diamond-cubic Ge (Fd-3m), vacancy of Ge, at the measured lattice, charge 0, atom: Ge with 3 Ge at 2.52 to 2.53 Å, 2.0 Å from the defect by PBEsol ΔSCF on r²SCAN geometries (remark: such values missed their lab check; the ground state's spin is unsure; one k-point can split like atoms by about 0.3 eV) → EB(Ge 2p) − EB(Ge 2p, perfect crystal) -0.69 eV